Calculated properties

Task: estimate the RPBE//r2SCAN+rVV10 result for the removal of one surface atom as GeH4(g) on clean p(2×2)-reconstructed Ge(100) surface with asymmetric (buckled) dimers after uptake of 6.3 H atoms/nm² (1.28 nm² supercell) (remark: not checked against measurements; an upper bound).
Answer: E_rem, lowest value among the sites found, any ligands sourced from the surface 2.88 eV

Task: estimate the rev-vdW-DF2 result for the reaction cyclo[CH2CH2CHCHCH]* → CpH* + H* on Rh(211) (remark: not checked against measurements).
Answer: ΔrE for separately adsorbed species -0.46 eV

Task: estimate the optB88-vdW//r2SCAN+rVV10 result for the reaction [C4H11O3P]* + Ru(tmm)(CO)3 → [C4H11O3P]Ru(tmm)(CO)2* + CO (Ru(tmm)(CO)3 = tricarbonyl(trimethylenemethane)ruthenium) at a full inhibitor layer of butylphosphonic acid (bound by BuPO3H2 + OH* → PC4H10O3* + H2O; 4.5 per nm²) on hydroxylated m-ZrO2(-111), bridging OH coverage 4.5 nm⁻² (surface cell area 1.33 nm²) (remark: not checked against measurements; the reference layer relaxed to a lower form; the separated products may be too high).
Answer: net reaction energy with reactants and products at infinite separation 1.84 eV

Q: What does r2SCAN-D4//ωB97X-D3(BJ) give for the gas-phase dissociative ionization e⁻ + SiHMeCl2 → SiHCl2⁺ + CH3 + 2 e⁻ (remark: not checked against measurements)?
A: The thermochemical threshold at 0 K is 11.56 eV.